DFT results

At the r2SCAN ΔSCF level, the complex formed by a phosphorus atom occupying a silicon lattice site and a carbon atom occupying a nitrogen lattice site (P_Si–C_N) in β-silicon nitride (charge 0, on the N site with 3 Si at 1.73 to 1.74 Å, atom: C with 1 P at 1.66 Å and 2 Si at 1.77 to 1.78 Å, part of the defect) (remark: such values missed their lab check) shows a ΔE_B(C 1s) relative to C_Si (q = 0) of -7.44 eV, an initial-state contribution to the C 1s core-level shift relative to substitutional C on the Si site in charge state 0 of -7.25 eV and a final-state relaxation contribution to the C 1s BE shift (reference: C on the Si sublattice at charge 0) of -0.19 eV.

At the LAK on r2SCAN geometries level, an In atom (bonded to 6 O; to 5 O without the defect; 2.48 Å from the defect) at interstitial H (charge -1; as a hydroxyl; nearest metals Zn at 2.2 Å, Zn at 2.3 Å, In at 2.5 Å, In at 2.6 Å and In at 2.6 Å) in non-crystalline In-Zn oxide of metal composition In:Zn = 1:3 (remark: such values missed their lab check, which had only other elements; a learned potential made the glass; it may ionize in a larger cell; metals trap two of the electrons, and in HSE06 such forms are almost never as stable as charge +1; includes a lasting rearrangement of the glass) shows a ¹¹⁵In quadrupole coupling C_Q (eQV_zz/h) of 263 MHz.

According to HSE06 ΔSCF on r2SCAN+rVV10 geometries, a C atom (in C2HF3O2; bonded to 2 O and C, and to Si of the surface) of reacted CF3COOH (inserted into a surface Si-Si bond) on Si(100)-(2×1) with two Cl atoms per dimer, one at each end (coverage 0.85 per nm²) (remark: other products may be lower) has a C 1s core ionization energy (relative to the vacuum level of the surface with no adsorbate, calibrated using one experimental peak) of 293.26 eV.

At the HSE06-D3(BJ)//r2SCAN+rVV10 level, the reaction SiH4(g) + H* → SiH3* + H2(g) (exchange with a surface group; the molecule's Si atom gives one of its own H atoms to the leaving group, and takes the surface's) at a surface Ge atom on H-covered Ge(111) (1.25 nm² cell) (remark: not checked against measurements) shows an activation barrier relative to the adsorbed state of 2.40 eV, a transition-state energy relative to the separated reactants of 2.18 eV, an energy barrier of the reverse surface reaction, from adsorbed products of 2.64 eV and an energetic span δE, max(E_j − E_i) with state j after state i, desorption included of 2.40 eV.

According to rev-vdW-DF2, the reaction MoOCl4* → MoCl4* + O* on Mo(110) precovered with 5.3 Cl per nm² (1.12 nm² cell) (remark: the saddle has no imaginary mode on a rigid slab; the layer rearranges into a higher form than its reference, and a lower one may exist; the barrier may be too low, as DFT didn't follow the whole path) has a transition-state Mo–O bond length for the bond being broken of 2.61 Å, a total net Bader charge of the adsorbed species in the TS geometry of -2.07 e and a ZPE(TS) − ZPE(reactant state) of -0.01 eV.

According to HSE06-D3(BJ)//r2SCAN+rVV10, bis(cyclopentadienyl)dimethylhafnium adsorbed on a full inhibitor layer of bis(dimethylamino)dimethylsilane (bound by SiMe2(NMe2)2 + H* → SiC4H12N* + C2H7N; 2.1 per nm²) on a-SiO2 (4.1 OH/nm²) (1.45 nm² cell) (remark: not checked against measurements; one patch of a glass that a learned potential made; the slab has a lower form) has an E_ads of the molecule (negative = bound) of -0.92 eV.

At the RPBE ΔSCF on r2SCAN+rVV10 geometries level, a Cl atom (bonded to 3 Pt of the surface) of reacted SiMe3Cl (split into C3H9Si (on Pt) and Cl (on Pt)) on pristine Pt(111) (coverage 0.94 per nm²) (remark: its lab check passed, but had no case like this; other products may be lower) shows a Cl 2p3/2 BE (vs. E_F, one-point calibration to experiment) of 198.52 eV.

At the r2SCAN+rVV10 level, a C atom (in CH3Al; bonded to 3 H and Al) of the adsorbed product of the step AlMe2* → AlMe* + Me* (earlier: AlMe3 monomer dissociates at its bond to Me) on clean surface of InGaZnO4 in the amorphous phase (coverage 0.86 per nm²) (remark: one small patch, and a learned potential made the glass; the product may have lower forms) shows a shortest C–H bond length of 1.09 Å, a maximum C–H bond length of 1.10 Å, a bonded C–Al distance of 1.94 Å and a Δz above the uppermost heavy atom of the adsorbate-free surface of 1.0 Å.